compound & space group & case & functional & remark & result \\
\hline
clean ruthenium (0001) surface & - & trimethylaluminium adsorbed on a full inhibitor layer of acetic acid (bound by AcOH → C2H3O2* + ½ H2; 7.6 per nm²), 1.57 nm² cell & r2SCAN+rVV10 & not checked against measurements; the inhibitors move aside, over an unknown barrier & E_ads of the molecule (negative = bound) -0.83 eV \\
unpassivated silicon (100) in the p(2×2) tilted-dimer structure & - & N atom (in C6H18N3Sn; bonded to 2 C and Sn, and to Si of the surface; one of 2 alike) of reacted Sn(NMe2)4 (split into C6H18N3Sn (on Si) and C2H6N (on Si)), coverage 0.85 per nm² & HSE06 ΔSCF on r2SCAN+rVV10 geometries & its lab check passed, but had no case like this; other products may be lower & EB(N 1s) (adsorbate-free surface E_vac = 0, calibrated to one experimental line) 404.35 eV \\
cluster of 5 Ru atoms on the clean β-Si3N4(0001) surface & - & unreacted with the surface & r2SCAN+rVV10 & this method missed its lab check; the surface is metastable, as it has a lower form & energy of the heaped or upright form less the flat-lying form 0.92 eV \\
tetragonal (P42/nmc) HfO2 with Si on 6.25% of the cation sites & - & clamped to the polar phase's (001) plane at -1% biaxial strain, in its own lowest orientation, one quasi-random Hf30Si2O64 cell & r²SCAN & not checked against measurements; the tetragonal cell is distorted, and is tetragonal only on average & ε∞ (mean) 4.60 \\
wurtzite beryllium oxide & P63mc & Li at the Be position, charge -1, no free-carrier scattering, averaged over directions & HSE06 (partly with r2SCAN force constants) + T-matrix and Boltzmann transport & the same calculation in r2SCAN missed its lab check on dopants that give free carriers; the defect's scattering is probably a little low & number density of defects degrading the 300 K lattice thermal conductivity by 10% 1.7e+19 cm⁻³; number density of defects degrading the 300 K lattice thermal conductivity by 50% 2.3e+20 cm⁻³ \\
amorphous HfO2 with a surface fluorine concentration of 6.7 at./nm² & - & band of the antisymmetric Hf-O stretch of O bonded to three Hf (mixed with the Hf-F stretch of F bonded to Hf; skeletal bend at Hf bonded to F and five O; one mode per cell), 1.2 nm² cell & rev-vdW-DF2 & not checked against measurements; one small patch, and a learned potential made the glass & infrared intensity I⊥ (per cell, field perpendicular to the surface plane) 7.2 km/mol \\
K–Y pair (neutral atoms, isolated) & - & lowest electronic state found, relative to the separate atoms & scalar-relativistic Hartree-Fock & not checked against measurements & pair potential V(r) at r = 2 Å 6.351 eV; pair potential V(r) at r = 2.2 Å 3.693 eV; pair potential V(r) at r = 2.4 Å 2.225 eV; pair potential V(r) at r = 2.6 Å 1.361 eV; pair potential V(r) at r = 2.8 Å 0.819 eV; pair potential V(r) at r = 3 Å 0.480 eV \\
a-SiO2 slab with 4.1 surface OH per nm² & - & reaction O-[C8H11O2Si]* + HfCl4 → O-HfCl3* + [C8H11O2Si]Cl at a full inhibitor layer of trimethoxy(phenyl)silane (bound by SiPh(OMe)3 + H* → SiC8H11O2* + CH4O; 2.1 per nm²), 1.45 nm² cell, gas at 10 Pa & transition-state theory on HSE06-D3(BJ)//r2SCAN+rVV10 & not checked against measurements; one patch of a glass that a learned potential made; the slab has a lower form; with estimated vibrations & log10 of the site-normalised net rate (s⁻¹) at 150 °C, parallel reactions not considered -18.4; log10 of the site-normalised net rate (s⁻¹) at 250 °C, parallel reactions not considered -13.5; log10 of the site-normalised net rate (s⁻¹) at 350 °C, parallel reactions not considered -11.6 \\
In-substituted AlN in the layered hexagonal phase, kept flat, with In at 16.7% cation-site occupancy & - & clamped to the wurtzite phase's (0001) plane at +2% biaxial strain, one quasi-random Al40In8N48 cell & HSE06 on r2SCAN+rVV10 geometries & not checked against measurements & valence-band maximum (VBM) position vs. that of the WZ film, with energies lined up at the anions 0.99 eV; conduction band minimum relative to that of the wurtzite film, aligned at the anions 0.64 eV \\
H-terminated Ge(001)-(2×1) with a single As atom as the dimer partner of the first atom & - & reaction H* + H* → H2(g) (recombinative desorption) at neighbouring atoms of two dimers in one row (Ge-H and Ge-H), no H on As, 2.56 nm² cell & rev-vdW-DF2//r2SCAN+rVV10 & not checked against measurements & reaction energy to the separated products 1.08 eV; surface reaction energy excluding product desorption 1.02 eV; E_des of the gaseous product 0.05 eV \\
dissociative electron attachment to gas-phase VI yielding I⁻ and V & - & - & B2GP-PLYP-D3(BJ)//ωB97X-D3(BJ) & not checked against measurements; a ground state's spin is unsure & thermodynamic threshold (T = 0 K) 0.00 eV \\
transition state of the gas-phase ligand exchange Ir(acac)(cod) + Si2H6 → IrH(cod) + CH3C(O)CHC(CH3)OSiH2SiH3 & - & singlet path, step 1 of 2; acac: acetylacetonate, cod: 1,5-cyclooctadiene & ωB97X-D3(BJ) & - & absolute value of the imaginary frequency 44 1/cm; bond length d_Ir–Si of the additional bond between the two reacting species 3.07 Å; Mayer bond index of the additional Ir–Si bond joining the two reactants 0.14; net charge of the first reactant fragment from Hirshfeld population analysis 0.04 e \\